Calculations on N trapped at a vacancy of Si in NiSi2 (Fm-3m) (N next to 3 Si and 1 Ni) with DFT-r2SCAN yield a vibrational energy ħω of N in the fixed host (lowest of three modes) of 53 meV, a vibrational energy ħω of N in the fixed host (middle of three modes) of 81 meV and a vibrational energy ħω of N in the fixed host (highest of three modes) of 90 meV. Calculations on one N atom captured by the Si monovacancy in cubic trimolybdenum silicide (Pm-3n) (N next to 4 Mo, one Mo atom moved from its own site to a site of Si) with DFT-r2SCAN yield a vibrational energy ħω of N in the fixed host (lowest of three modes) of 48 meV, a vibrational energy ħω of N in the fixed host (middle of three modes) of 60 meV and a vibrational energy ħω of N in the fixed host (highest of three modes) of 83 meV. With DFT-r2SCAN, we obtain for N migration by the interstitial mechanism in Ti5Si3 (P63/mcm) (at the highest saddle for diffusion in three dimensions, N next to 2 Si and 3 Ti) a vibrational energy ħω of N in the fixed host (lower of two modes across the path) of 49 meV and a vibrational energy ħω of N in the fixed host (higher of two modes across the path) of 86 meV.